First-principles data

free-standing (101)-cut membrane of rutile-structured TiO2 (P42/mnm) comprising 10 cationic layers, clean slab
functional: PBEsol on r²SCAN+rVV10 geometries
remark: not checked against measurements; these methods wrongly put other TiO2 phases below rutile
energy relative to bulk rutile (P42/mnm): 177.6 meV per cation